First-principles data

Task: estimate the r2SCAN result for cubic RhPtZnGa (F-43m, #216).
Answer: ħω_p (intraband, unscreened) 5.71 eV, lowest plasmon energy 19.03 eV, −ε<sub>1</sub>/ε<sub>2</sub> at 633 nm 0.08, solar-weighted absorptance of an optically thick sample 44 %, VLT (10 nm film) 33 % and mean interband ε″ (800–2500 nm) 20